formula & symmetry & case & functional & remark & result \\
\hline
CsFeF4 & P4/nmm & Ra substituting for Cs (site 2 of 2), 1 in 4 & DFT (r2SCAN) & not the ground state; doubtful: the cell's symmetry or starting geometry may have kept it from a lower structure & substitution energy -3.21 eV \\
YFeIn$_{5}$ & P4/mmm, #123 & neutral B interstitial, relative to the pure elements, supercell of 28 atoms & hybrid DFT (HSE06) & doubtful: it includes the strain energy of another functional's geometry & defect formation energy 2.17 eV \\
MnRe3Al2 & Amm2 & - & DFT-LDA & - & density of states within about 0.4 eV of the Fermi level 0.532 states/eV per atom \\
Ti$_{2}$In & I4/mmm, #139 & - & AM05 & - & density of states within about 0.4 eV of the Fermi level 1.006 states/eV per atom \\
Cs$_{2}$Br$_{2}$Cl$_{3}$F & P3m1, #156 & - & DFT (r2SCAN) & - & volume 45.3 Å³/atom \\
AlPSe$_{3}$ & C2/m, #12 & Si-for-P substitution, substitution level 1/6 & r2SCAN+D3(BJ) & - & calculated widest gap near the Fermi level 0.527 eV; calculated gap between filled and empty levels 0.000 eV \\
delafossite YCuO$_{2}$ & R$\bar{3}$m, #166 & Cd-for-Y substitution, substitution level 1/7 & LDA+U & - & net spin moment of the cell 1 μB; largest spin moment on one atom 0.153 μB \\
YPtAg & Cmcm, #63 & (010) surface plane, film 14.3 angstroms in thickness & DFT (r2SCAN) & - & density of states within about 0.2 eV of the Fermi level 0.440 states/eV per atom \\